Computed values

We ran r2SCAN on the point defect Va_{La}^0 in La4Rh3 (I-43d, no. 220) (28-site supercell) and found that its density of states within about 0.4 eV of the Fermi energy is 0.615 states/eV per atom.

When Pd3Se4 (C2/m, no. 12) is calculated with rev-vdW-DF2, the calculated electronic band gap is 0.00 eV.

When IrPS3Se (C2/m) is calculated with MACE-MPA-0+D3(BJ) (machine-learned potential), the volume per atom is 20.6 Å³ per atom.

When Ca substituting for Ta in Ba2LaTaO6 (R-3) (1 in 4) is calculated with r2SCAN, the total spin moment per cell is 3 μ_B and the maximum site-projected spin moment is 0.435 μ_B.

When the RuPdAs(110) surface (F-43m, no. 216) (t_film = 6.1 Å) is calculated with GAM, the WF is 4.64 eV.

We ran r2SCAN on a neutral Pd vacancy in Pd2AuSn (P4/mmm) (32-atom cell) and found that its average outward displacement of the defect's nearest neighbors is -0.042 Å and its maximum atomic displacement in the host lattice is 0.058 Å.

When the CaNi4Sb2(101) surface (I4/mcm, no. 140) (t_film = 13.5 Å) is calculated with r2SCAN, the γ_surf is 1.23 J/m^2.

We ran r2SCAN on Cd2HgSeTe2 (P3m1, no. 156) and found that its lattice parameter a is 4.544 Å and its length of lattice vector c is 22.24 Å.

When the point defect Li_{i}^0 in In8P5Sb3 (Cm, no. 8) (32-site supercell) is calculated with r2SCAN, the maximum atomic displacement in the host lattice is 0.090 Å.

When MgSc6Ir5 (Immm, no. 71) is calculated with vdW-DF2, the density of states within about 0.4 eV of the Fermi energy is 0.409 states/eV per atom.

We ran PBEsol on the ZrRuRhGa(110) surface (F-43m, no. 216) (t_film = 11.0 Å) and found that its γ_surf is 2.19 J/m^2.

When the (11-20) surface of BaCaS2 (P63/mmc) (4.2 Å film) is calculated with HISS, the conduction band minimum below the vacuum level is 1.38 eV.

When the point defect Cu_{Ru} in face-centered cubic ruthenium (sublattice concentration 1/27) is calculated with r2SCAN+rVV10, the energy of substitution is 0.45 eV.

We ran PBEsol on a neutral Al-on-Sb antisite in Y6AlSb2 (P-62m) (27-atom cell) and found that its density of states within about 0.4 eV of the Fermi energy is 1.366 states/eV per atom.

We ran PBEsol on the point defect Va_{Sn}^0 (site 2 of 2) in SnSiGe2 (C222, no. 21) (relative to the pure elements, supercell of 24 atoms) (remark: doubtful: it relaxed to a cell whose proportions differ from the given one's by over 8%) and found that its ΔE_f is 2.43 eV.

When Na2HgSe2 (I4/mmm) is calculated with r2SCAN, the volume per atom is 29.4 Å³ per atom.